Computed values

* trigonal Hg₃S₂Se (space group P3m1): DFT (LDA) (remark: without LO-TO splitting) top zone-centre optical mode 281 cm-1
* monoclinic V₃NbO₈ (space group P2/m), +3.6% shear strain between [100] and [010]: DFT-PBEsol average nearest-neighbor distance 1.905 Å, smallest first-neighbour distance of oxygen 1.828 Å, largest O–ligand distance in the first coordination shell 2.089 Å
* tetragonal PbOS (space group P4/nmm): LDA+U volume per atom 16.6 Å3/atom
* rhombohedral GaCuF₄ (space group R3̄m): SevenNet-0 (machine-learned potential) (remark: without LO-TO splitting) top zone-centre optical mode 455 cm-1